DFT results

tetragonal Al4NPAs2 (P-4m2) by r²SCAN -> hole mass (harmonic mean over directions) 0.329 m_e, median energy of the optical transitions 5.363 eV
trigonal SnHf2SSe5 (P3m1), +2% equibiaxial strain in (0001), other strain components zero by MGGAC -> hole mass (harmonic mean over directions) 0.355 m_e
fcc argon (Fm-3m), pressurized to 3 GPa by rVV10 (remark: doubtful) -> hole mass (harmonic mean over directions) 1.560 m_e
Bi2Pb2O7 (Fd-3m) by TM -> hole mass (harmonic mean over directions) 4.035 m_e